| crystal | method | remark | result |
|---|---|---|---|
| platinum(111) [Fm3̄m] grown on niobium gallium carbide (0001) [P6₃/mmc] | r2SCAN+rVV10 | - | work of separation 5.98 J/m²; shortest distance across 2.52 Å; contact potential 1.08 eV |
| LaMg₃(110) [Fm3̄m] grown on titanium nitride (100) [Fm3̄m] | r2SCAN+rVV10 | - | work of separation 1.61 J/m²; shortest distance across 2.16 Å; contact potential 0.740 eV |
| FeCo(110) [Pm3̄m] grown on tantalum hemicarbide (0001) [P3̄m1] | r2SCAN+rVV10 | - | work of separation 5.37 J/m²; shortest distance across 2.48 Å; contact potential 0.152 eV |
| barium sulfide (100) [Fm3̄m] grown on tantalum oxynitride (100) [P2₁/c], coincidence cell 2 | r2SCAN+rVV10 | - | work of separation 0.576 J/m²; shortest distance across 2.62 Å; interface dipole -1.62 eV |
| molybdenum monoboride (001) [I4₁/amd] grown on copper(100) [Fm3̄m], coincidence cell 3 | r2SCAN+rVV10 | - | work of separation 3.97 J/m²; shortest distance across 2.07 Å; contact potential 0.0149 eV |
| Ag₂BaGeS₄(100) [I4̄2m] grown on gallium arsenide (111)A [F4̄3m], coincidence cell 2 | r2SCAN+rVV10 | - | work of separation 0.807 J/m²; shortest distance across 2.36 Å; interface dipole 0.206 eV |
| Zr₂InN(0001) [P6₃/mmc] grown on tin(101) [I4₁/amd] | r2SCAN+rVV10 | - | work of separation 3.41 J/m²; shortest distance across 3.01 Å; contact potential 0.507 eV |
| magnesium silicon nitride (100) [Pna2₁] grown on copper aluminum disulfide (101) [I4̄2d] | r2SCAN+rVV10 | - | work of separation 1.38 J/m²; shortest distance across 1.85 Å; interface dipole -1.29 eV |
| dimolybdenum nitride (001) [I4₁/amd] grown on Ti₃AlN(100) [Pm3̄m] | r2SCAN+rVV10 | - | work of separation 4.29 J/m²; shortest distance across 2.02 Å; contact potential 0.00434 eV |
| BaAg₅(112̄1) [P6/mmm] grown on radium(100) [Im3̄m] | r2SCAN+rVV10 | - | work of separation 1.07 J/m²; shortest distance across 3.42 Å; contact potential 0.969 eV |
| Imma MgB7(001) on P-3m1 Mg3Nb6O11(0001) | r2SCAN+rVV10 | - | work of separation 1.76 J/m²; shortest distance across 1.97 Å; interface dipole 1.05 eV |
| CuZn(110) on ZrO2(−111) (baddeleyite structure) | r2SCAN+rVV10 | this method failed a lab check: a work of adhesion's change between two substrates | work of separation 0.820 J/m²; work of adhesion (at most twice the metal's surface energy) 0.818 J/m²; contact angle 120 degrees |
| P63/mmc Ti(10-10) on Fm-3m LiI(100) | r2SCAN+rVV10 | this method failed a lab check: work of separation | work of separation 0.929 J/m² |
| bismuth(011̄2) [R3̄m] grown on tantalum oxynitride (111̄) [P2₁/c] | r2SCAN+rVV10 | this method failed a lab check: work of separation | work of separation 0.510 J/m² |
| potassium azide (112) [I4/mcm] grown on molybdenum diselenide (0001) [P6₃/mmc] | r2SCAN+rVV10 | - | work of separation 0.271 J/m²; shortest distance across 3.12 Å; interface dipole -0.206 eV |
| 2L-FeBr₂ | r2SCAN+rVV10 | - | work of separation 0.215 J/m²; shear stiffness 10.3 GPa/nm; gap between the layers' outermost nuclei 3.26 Å |
| P63/mmc Pt2Si3(0001) on Fm-3m Au(111) | r2SCAN+rVV10 | - | work of separation 2.19 J/m²; shortest distance across 2.37 Å; contact potential -1.11 eV |
| RbTbSe₂(101̄4) [R3̄m] grown on barium titanate (210) [P4mm] | r2SCAN+rVV10 | - | work of separation 1.33 J/m²; shortest distance across 2.32 Å; interface dipole 0.190 eV |
| silver subfluoride (011̄1) [P3̄m1] grown on hafnium silicate (100) [I4₁/amd] | r2SCAN+rVV10 | this method failed a lab check: work of separation | work of separation 1.08 J/m² |
| cadmium(0001) deposited on N-terminated Ti₃AlN(001) | r2SCAN+rVV10 | - | work of separation 1.32 J/m²; work of adhesion (at most twice the metal's surface energy) 0.919 J/m²; contact angle 0 degrees; spacing 2.45 Å |
| sodium(110) [Im3̄m] grown on molybdenum disulfide (0001) [P6₃/mmc] | r2SCAN+rVV10 | this method failed a lab check: work of separation | work of separation 0.755 J/m² |
| copper dialuminide (110) [I4/mcm] grown on bismuth diselenide (100) [C2/m] | r2SCAN+rVV10 | this method failed a lab check: work of separation | work of separation 1.42 J/m² |
| molybdenum trioxide (100) [Pnma] grown on copper indium diselenide (110) [I4̄2d] | r2SCAN+rVV10 | - | work of separation 0.401 J/m²; shortest distance across 1.96 Å; interface dipole 1.34 eV |
| magnesium sulfide (100) [Fm3̄m] grown on zinc telluride (110) [F4̄3m] | r2SCAN+rVV10 | - | work of separation 0.230 J/m²; shortest distance across 3.35 Å; interface dipole 0.126 eV |